DFT results

| Formula | Symmetry | Case | Functional | Remark | Result |
|---|---|---|---|---|---|
| CuCd2GaSe4 | I-42m | - | r2SCAN+rVV10 | without LO-TO splitting | top optical phonon 234 cm-1 |
| rutile (TiO2) | - | mobile electrons | HSE06 with spin–orbit coupling | - | Seebeck coefficient at 900 K (doping 1e+18 per cm³) -857 μV/K; Seebeck coefficient at 900 K (doping 1e+19 per cm³) -659 μV/K; Seebeck coefficient at 900 K (doping 1e+20 per cm³) -461 μV/K; Seebeck coefficient at 900 K (doping 1e+21 per cm³) -265 μV/K |
| SrZnSbF | P4/nmm | p-type transport | HSE06 with spin–orbit coupling | - | Seebeck coefficient at 600 K (doping 1e+18 per cm³) 51 μV/K; Seebeck coefficient at 600 K (doping 1e+19 per cm³) 340 μV/K; Seebeck coefficient at 600 K (doping 1e+20 per cm³) 191 μV/K; Seebeck coefficient at 600 K (doping 1e+21 per cm³) 75 μV/K |
| Bi4GeTe6S | P-3m1 | - | r2SCAN+rVV10 | - | rms displacement along one axis at 298 K (Bi) 0.118 Å; rms displacement along one axis at 298 K (Ge) 0.138 Å; rms displacement along one axis at 298 K (Te) 0.105 Å; rms displacement along one axis at 298 K (S) 0.115 Å |